rutile TiO2 supercell of 12 formula units containing 1 titanium vacancy and 4 Sb substituting for Ti, lowest arrangement found, stress-free, space group Pmm2, the ideal rutile cell's axes a ≤ b / PBEsol on r2SCAN+rVV10 geometries (remark: this method missed its lab check; the rutile cell can't hold a distortion that may lower it) / optical permittivity along a: 5.68 / optical permittivity along b: 5.68 / optical permittivity along c: 6.42
perovskite LaLuO3, (111) film at -2% biaxial strain, space group P21/c, pseudocubic axes a ≤ b ≤ c / DFT (LDA) (remark: the same calculation in PBEsol on the r2SCAN+rVV10 structure missed its lab check) / optical permittivity along a: 4.53 / optical permittivity along b: 4.77 / optical permittivity along c: 4.77